rhombohedral B2 Ca1 O6 Sn1 (space group No. 148) by DFT (r2SCAN) -> formation energy per atom -2.63 eV/atom
monoclinic Dy3 La1 S6 (space group No. 11) by DFT (r2SCAN) -> formation energy per atom -2.46 eV/atom